Simulation summary

Li₆Al₂GeO₈ (P1̄) (element: Li, temperature: 600, vacancies: 0) was studied in PET-MAD corrected by r2SCAN, by classical dynamics, where its log₁₀ of the MD-simulated 600 K Li self-diffusivity D* (defect-free lattice, DFT-corrected machine-learning potential, may be an upper limit) equals -5.95 cm²/s, its log₁₀ σ_Li (ionic, 600 K, perfect crystal, MD with DFT-corrected potential, value or upper limit) equals -0.55 S/cm and its Li diffusion activation energy Ea (pristine crystal, MD with a DFT-corrected MLIP) equals 0.28 eV.